First-principles data

| formula | symmetry | system | observed | theory | ionization potential [eV] |
|---|---|---|---|---|---|
| HgCdS2 | R3m, no. 160 | (11-20) face, 6.2 Å thin film | - | HSE06@PBE | 6.3 |
| SnO | - | sheet | - | LDA | 5.7 |
| wurtzite CdTe | P63mc | (10-10) surface, 12.1 Å film | CdTe (F-43m): ionisation energy 5.7 eV | r²SCAN | 5.5 |
| TiSSe | - | 2D form | - | HSE06 | 6.7 |